Simulation summary

compound  case  theory  remark  result
initially bare Mo(100), after adsorbing 1.3 F per nm²  reaction HF(g) → F(surface) + 1/2 H2(g), 0.79 nm² cell  RPBE//r²SCAN+rVV10  r2SCAN+rVV10 missed its lab check; a rebuilt layer, which a real surface needn't reach; r2SCAN+rVV10's magnetism here may be an artefact  ΔE<sub>r</sub> averaged over coverage from 0 to this value -1.38 eV
α-Al<sub>2</sub>O<sub>3</sub>(0001) following HCl adsorption on the bare surface to θ = 5.1 nm⁻²  reaction HCl(g) → HCl(surface, split or whole), 1.37 nm^2 surface supercell  rev-vdW-DF2//r²SCAN+rVV10  not checked against measurements  ΔE<sub>r</sub> averaged over coverage from 0 to this value -1.93 eV; avg. reaction energy, initial coverage 2.9 nm⁻², final coverage as stated -1.81 eV